r2SCAN run on cubic NiSbSm (F4̄3m, cubic) finished: shortest Ni–Sb bond length = 2.78 Å, shortest Sm–Ni bond length = 2.78 Å
r²SCAN+U run on monoclinic Br₆CeTl₃ (P2₁/c, monoclinic) finished: shortest Ce–Br bond length = 2.92 Å, shortest Tl–Br bond length = 3.27 Å
r2SCAN run on rhombohedral IrNiSr₂Zn₆ (R3̄m, rhombohedral) finished: shortest Ni–Zn bond length = 2.30 Å, shortest Ir–Zn bond length = 2.46 Å, shortest Sr–Zn bond length = 3.33 Å
r2SCAN run on orthorhombic K₂SbF₅ (potassium pentafluoroantimonate) (Cmcm, orthorhombic) finished: shortest Sb–F bond length = 1.96 Å, shortest K–F bond length = 2.59 Å
r²SCAN+rVV10 run on Cs3Na3CdCl8 (R-3m) finished: shortest Cd–Cl bond length = 2.67 Å, shortest Na–Cl bond length = 2.81 Å, shortest Cs–Cl bond length = 3.38 Å
r2SCAN run on Mg6RhGa2 (P-62m) finished: shortest Mg–Rh bond length = 2.64 Å, shortest Mg–Ga bond length = 2.89 Å
r2SCAN run on tetragonal AgGe₂LaMg (I4̄m2, tetragonal) finished: closest Ge–Ge contact distance = 2.49 Å, shortest Ag–Ge bond length = 2.70 Å, shortest Mg–Ge bond length = 2.70 Å, shortest La–Ge bond length = 3.31 Å
r2SCAN run on hexagonal MoAs (molybdenum monoarsenide) (P6̄m2, hexagonal) finished: shortest Mo–As bond length = 2.55 Å
r²SCAN+U run on triclinic Al₂FeO₆Sn (P1, triclinic) finished: shortest Al–O bond length = 1.85 Å, shortest Fe–O bond length = 2.02 Å, shortest Sn–O bond length = 2.02 Å
r²SCAN+rVV10 run on C6H2O2F4 (P21/c) finished: shortest H–O bond length = 0.98 Å, shortest C–F bond length = 1.34 Å, shortest C–O bond length = 1.35 Å
r²SCAN+rVV10 run on triclinic C₁₄H₁₃NO₃S (P1̄, triclinic) finished: shortest H–N bond length = 1.02 Å, shortest C–H bond length = 1.08 Å, shortest C–O bond length = 1.22 Å, closest C–C contact distance = 1.38 Å, shortest O–S bond length = 1.44 Å
r2SCAN run on hexagonal AcCu₂Ni₃ (P6/mmm, hexagonal) finished: shortest Ni–Cu bond length = 2.46 Å, shortest Ac–Cu bond length = 2.98 Å
r2SCAN run on tetragonal AuCoTa (I4mm, tetragonal) finished: shortest Ta–Co bond length = 2.61 Å, shortest Ta–Au bond length = 2.72 Å
r2SCAN run on orthorhombic IrNiSc₃ (Pmmn, orthorhombic) finished: shortest Ni–Ir bond length = 2.45 Å, shortest Sc–Ni bond length = 2.60 Å
r²SCAN+rVV10 run on triclinic CdIn₂SSe₃ (P1, triclinic) finished: shortest In–S bond length = 2.48 Å, shortest Cd–S bond length = 2.55 Å, shortest In–Se bond length = 2.59 Å
r²SCAN+U run on VMoF6 (Fm-3m) finished: shortest V–F bond length = 1.93 Å, shortest Mo–F bond length = 2.06 Å
r²SCAN+rVV10 run on monoclinic GaSbSr₃ (C2/m, monoclinic) finished: closest Ga–Ga contact distance = 2.80 Å, shortest Sr–Ga bond length = 3.13 Å, shortest Sr–Sb bond length = 3.31 Å
r²SCAN+rVV10 run on orthorhombic GaGeKSe₃ (Cmcm, orthorhombic) finished: shortest Ga–Se bond length = 2.36 Å, shortest Ge–Se bond length = 2.80 Å, shortest K–Se bond length = 3.33 Å
r2SCAN run on Sc6SbP2S3 (C2/m) finished: shortest Sc–S bond length = 2.57 Å, shortest Sc–P bond length = 2.60 Å, shortest Sc–Sb bond length = 2.81 Å
r2SCAN run on tetragonal BCaPd₂Rh (P4/mmm, tetragonal) finished: shortest Rh–B bond length = 2.07 Å, shortest Pd–B bond length = 2.13 Å, shortest Ca–Pd bond length = 2.97 Å
r²SCAN+U run on K4AgPu3O12 (C2/m) finished: shortest Pu–O bond length = 1.86 Å, shortest Ag–O bond length = 2.39 Å, shortest K–O bond length = 2.93 Å
r2SCAN run on orthorhombic AgGeS₃Sc (Pnma, orthorhombic) finished: shortest Ge–S bond length = 2.35 Å, shortest Ag–S bond length = 2.45 Å, shortest Sc–S bond length = 2.54 Å
r2SCAN run on tetragonal MoRu₂Si (P4/mmm, tetragonal) finished: shortest Ru–Si bond length = 2.48 Å, shortest Ru–Mo bond length = 2.74 Å
r2SCAN run on Pt9ZnIn2 (P4/mmm) finished: closest Pt–Pt contact distance = 2.74 Å, shortest Pt–Zn bond length = 2.74 Å, shortest Pt–In bond length = 2.81 Å
r²SCAN+rVV10 run on rhombohedral Br₈CdCs₃In₃ (R3̄m, rhombohedral) finished: shortest Cd–Br bond length = 2.82 Å, shortest In–Br bond length = 3.29 Å, shortest Cs–Br bond length = 3.52 Å
r²SCAN+rVV10 run on orthorhombic Cl₃HgLi (Cmc2₁, orthorhombic) finished: shortest Li–Cl bond length = 2.33 Å, shortest Hg–Cl bond length = 2.46 Å
r2SCAN run on hexagonal Na₅Np₃O₁₂ (P6̄2m, hexagonal) finished: shortest Np–O bond length = 1.87 Å, shortest Na–O bond length = 2.31 Å
r²SCAN+rVV10 run on trigonal Cl₆KSrTl (P3̄1c, trigonal) finished: shortest Tl–Cl bond length = 2.61 Å, shortest Sr–Cl bond length = 2.89 Å, shortest K–Cl bond length = 3.10 Å
r2SCAN run on Na16Ba6N (Im-3m) finished: shortest Ba–N bond length = 2.82 Å, closest Na–Na contact distance = 3.55 Å
r2SCAN run on LaMgZn2 (Fm-3m) finished: shortest La–Zn bond length = 3.06 Å, shortest Mg–Zn bond length = 3.06 Å
r2SCAN run on La2NiPt3Al4 (P-4m2) finished: shortest Ni–Al bond length = 2.48 Å, shortest Pt–Al bond length = 2.48 Å, shortest La–Ni bond length = 3.29 Å
r²SCAN+rVV10 run on monoclinic Cd₃ClI₂P (Pm, monoclinic) finished: shortest Cd–P bond length = 2.46 Å, shortest Cd–Cl bond length = 2.68 Å, shortest Cd–I bond length = 2.80 Å